{"formula": "Ta(CH3)3Cl2 adsorbed on N-terminated ε-TaN(10-11)", "xc": "rev-vdW-DF2", "remark": "some starts fell apart, so it may be short-lived", "shortest bond from adsorbate Ta to surface N [Å]": 2.18, "shortest bond from adsorbate Ta to surface Ta [Å]": 2.94, "shortest bond from adsorbate C to surface Ta [Å]": 2.34, "shortest bond from adsorbate H to surface Ta [Å]": 2.12, "shortest bond from adsorbate Cl to surface Ta [Å]": 2.43, "longest Ta-C bond length within the adsorbate [Å]": 2.30}